Calculated properties

HSE06 run on 2H-aluminum nitride, C_Al center, charge 0, spin 1/2, about Cs symmetry, nucleus: Al with 4 N at 1.85 to 1.99 Å, 3.06 Å from the atom with the most spin, mean of 2 alike (remark: the isotropic part lacks core polarization) finished: principal ²⁷Al hyperfine coupling of smallest magnitude = 13.1 MHz, principal ²⁷Al hyperfine coupling of second-largest magnitude = 13.6 MHz, largest-magnitude principal component of A(²⁷Al) = 17.6 MHz
transition-state theory on rev-vdW-DF2//r²SCAN+rVV10 run on amorphous Si3N4 film surface with NH2 and NH site densities of 4.3 and 4.3 nm⁻², respectively, HfI4 adsorbed on a full inhibitor layer of acetylacetone (enol) (bound by Hacac + NH2* → C5H7O2* + NH3; 3.4 per nm²), 1.16 nm² cell, gas at 10 Pa (remark: not checked against measurements; one patch of a glass that a learned potential made; the slab has a lower form; with estimated vibrations) finished: log10 of the equilibrium fractional coverage of the molecular (non-dissociated) precursor state at 250 °C, ignoring its reactions = -3.4
r²SCAN run on interstitial B at the Σ5 (310)[001] symmetric tilt grain boundary in fluorite CoSi2, one solute atom per 0.89 nm² (remark: not checked against measurements; the host has moments that may be an artifact; the fracture surfaces are metastable) finished: Rice-Wang strengthening energy per solute atom (positive = strengthening, negative = embrittling), solute in its most stable site on either fracture surface = -0.01 eV, ΔW_sep per unit area with the solute on its preferred fracture surface, at the most stable site = 0.00 J m-2, free surface segregation energy E_seg (bulk CoSi2 interstitial reference, solute in its lowest-energy site on either fracture surface, exothermic negative) = -2.70 eV
r²SCAN+rVV10 on rescaled r²SCAN geometries run on Ti (titanium) (space group P6_3/mmc), H trapped at a vacancy, H next to 5 Ti finished: vacancy trapping energy of interstitial hydrogen neglecting zero-point energy (positive when trapping is favorable) = 0.28 eV, trapping energy of interstitial hydrogen at the vacancy (positive if trapping is favourable, including r2SCAN zero-point energy) = 0.27 eV
RPBE on r²SCAN+rVV10 geometries run on a shorted capacitor of tetragonal (P4mm) PbTiO3 (001) between Pt(001) electrodes, 9 cation planes thick, ending in PbO, fcc Pt strained to fit the film, abrupt single-domain model (remark: not checked against measurements; the film is so thin that its interfaces distort its middle) finished: out-of-plane electric field E_film (negative if opposed to the polarization P) = -1.6 MV/cm
HSE06 on r²SCAN geometries run on amorphous indium zinc oxide with an atomic In:Zn ratio of 2:1, O atom (bonded to 2 In and 1 Zn; 2.61 Å from the defect) at an O vacancy holding one H (charge -1; as H on metal; the missing O was bonded to 3 In and 1 Zn; nearest metals Zn at 1.8 Å, In at 1.8 Å, In at 2.2 Å, Zn at 2.9 Å and In at 3.2 Å) (remark: such values missed their lab check; a learned potential made the glass; it may ionize in a larger cell; metals trap two of the electrons, and in HSE06 such forms are almost never as stable as charge +1) finished: ¹⁷O quadrupole coupling C_Q (eQV_zz/h) = 3.99 MHz
HISS run on a-In-Ga-Zn-O (In:Ga:Zn = 3:2:1) containing an H_i defect, mean over samples (remark: a learned potential made the glass; not checked against measurements; some of its traps are shallow in r2SCAN, and may ionise in a larger cell) finished: +1/-1 transition level depth below the conduction band edge, from the global-minimum site of each charge state = -0.31 eV
transition-state theory on optB88-vdW//r²SCAN+rVV10 run on amorphous SiO2 with 4.1 OH per nm², reaction O-H* + Hf(MeCp)2Me(OMe) → O-Hf(MeCp)2Me* + MeOH (Hf(MeCp)2Me(OMe) = methoxo(methyl)bis(methylcyclopentadienyl)hafnium) at a full inhibitor layer of bis(dimethylamino)dimethylsilane (bound by SiMe2(NMe2)2 + H* → SiC4H12N* + C2H7N; 2.1 per nm²), less one molecule per cell,, 1.45 nm² cell, gas at 10 Pa (remark: not checked against measurements; one patch of a glass that a learned potential made; the reference layer relaxed to a lower form; the slab has a lower form; with estimated vibrations) finished: lg(r_net / s⁻¹) per site, competing pathways excluded, T = 150 °C = 0.9, lg(r_net / s⁻¹) per site, competing pathways excluded, T = 250 °C = 0.0, lg(r_net / s⁻¹) per site, competing pathways excluded, T = 350 °C = -0.6
RPBE run on CF adsorbed on bare C54-TiSi2(001), coverage 0.64 per nm², reacted: split into C (on Si and Ti) and F (on Ti), 1 C-F bond opened (remark: not checked against measurements; the thin slab distorts; the surface is metastable, as it has a lower form; other products may be lower) finished: E_ads for reactive adsorption from the gas phase (negative if exothermic) = -6.93 eV
optB86b-vdW on r²SCAN geometries run on N3Nb4 (space group I4/mmm), Co_N center, the lowest of the inequivalent sites (remark: not checked against measurements) finished: defect formation energy of dissolved Co, chemical potentials set by bulk Co and N2 = 5.12 eV
LAK on r²SCAN geometries run on low-density a-InGaZnO4 model with ρ = 5.53 g·cm⁻³, Ga atom (bonded to 4 O at 1.81 to 1.89 Å), defect-free, quenched sample 5 (remark: such values missed their lab check; a learned potential made the glass) finished: ⁷¹Ga quadrupole coupling C_Q (eQV_zz/h) = -15.3 MHz
PBE0-D3(BJ)//ωB97X-D3(BJ) run on gas-phase dissociation MoPhF5 → MoPhF4 + F (remark: not checked against measurements) finished: BDE(0 K) = 2.92 eV